formula	system	method	remark	E(host + dissolved gas) − E(host) − E(free gas) [eV]
amorphous silicon oxycarbide with 9% C and no H (modelled as Si42C10O64)	one H2 molecule, at one cell's lowest site, centred 3 Å from the nearest atom of the undisturbed glass, closest contacts H to O 2.71 Å and H to O 2.80 Å	PBE0-D3(BJ) on r²SCAN+rVV10 geometries	not checked against measurements; the glass is a bond-switching model	-0.16
ordinary-density a-SiO₂ constructed with a bond-switching algorithm	one H2O molecule, lowest-energy solute site in one amorphous cell, centred 2.93 Å from the nearest atom of the solute-free host, minimum solute–host separation r(H–O) = 2.04 Å	PBE0-D3(BJ) on r²SCAN+rVV10 geometries	not checked against measurements; the glass is a bond-switching model	-0.47